When MoF6 on the (110) surface of molybdenum precovered with 14.3 zinc atoms per nm² (A = 1.12 nm²) is calculated with optB88-vdW//rev-vdW-DF2 (remark: the same calculation in rev-vdW-DF2 missed its lab check on clean surfaces), the adsorption energy (negative values indicate binding) is -1.82 eV and the change in adsorbate binding energy from the clean surface (positive = weakened, negative = strengthened) is 0.99 eV. We ran r2SCAN+rVV10 on AlEt3 adsorbed on Ru(0001), with a full layer of H in fcc hollows (0.99 intact molecules per nm²) (remark: not checked against measurements; counts from the monomer, though the vapour can be largely dimers) and found that its E_ads (negative for stable adsorption) is -0.87 eV. When HfCl4 on the fluorinated α-Al2O3 (0001) face with 5.1 on-top F and 5.1 bridging F per square nanometre (0.73 intact molecules per nm²) is calculated with rev-vdW-DF2//r2SCAN+rVV10 (remark: not checked against measurements), the E_ads (negative for stable adsorption) is -0.87 eV. We ran ωB97M-V//r2SCAN+rVV10 on SiMe4 adsorbed on hydroxylated monoclinic HfO2(-111), with 2.3 terminal OH, 2.3 bridging OH and 2.3 H2O per nm² (coverage 0.76 per nm², intact) (remark: not checked against measurements) and found that its E_ads (negative for stable adsorption) is -0.57 eV. We ran HSE06-D3//r2SCAN+rVV10 on SiH2(NHtBu)2 adsorbed on β-Si3N4(0001) with 6.0 OH and 6.0 NH per nm² (0.67 intact molecules per nm²) (remark: not checked against measurements; the surface is metastable, as it has a lower form) and found that its E_ads (negative for stable adsorption) is -0.98 eV. We ran r2SCAN+rVV10//rev-vdW-DF2 on AlH(CH3)Cl on the Al/Ni-terminated (110) surface of NiAl (remark: the same calculation in rev-vdW-DF2 missed its lab check) and found that its adsorption energy (negative values indicate binding) is -2.27 eV and its E_form using solid Al and CH4, HCl and H2 gases as references is -2.21 eV. We ran ωB97M-V//r2SCAN+rVV10 on HfCp(NMe2)3 adsorbed on amorphous SiO2 with 4.1 F per nm² (coverage 0.69 per nm², intact) (remark: not checked against measurements; one small patch, and a learned potential made the glass; the surface is metastable, as it has a lower form) and found that its E_ads (negative for stable adsorption) is -1.30 eV. When atomic sulfur on hydrogen-terminated silicon (111) with one hydrogen per top-layer silicon atom (surface concentration 0.87E14 cm-2) is calculated with r2SCAN+rVV10 (remark: not checked against measurements; at best metastable, as a reacted form is lower in r2SCAN+rVV10; a bond of the surface opens), the E_ads (negative for stable adsorption) is -3.05 eV.